| compound | functional | remark | adatom–Nb bond length (shortest) at the most stable site [Å] | had at the global-minimum site (zero at the clean surface's outermost atom) [Å] | Bader charge at the most stable site [e] | magnitude of the adatom's Hirshfeld magnetic moment (spin only) at the lowest-energy site [Bohr magnetons] |
|---|---|---|---|---|---|---|
| single Mo atom adsorbed on a pseudomorphic Nb bilayer on W(110) | r²SCAN+rVV10 | the added element's arrangement is assumed | 2.43 | 1.71 | -0.43 | 0.00 |